DFT results

Within r²SCAN with spin-orbit coupling, rock-salt SrTe [Fm-3m] is found to have a linear spin-splitting coefficient at the conduction band minimum (r2SCAN) of 0.00 eV Å, a r2SCAN Rashba fraction of the CBM spin texture of 0.00 % and a valley splitting Δ_v of the valence band edge at the r²SCAN level of 0.000 meV.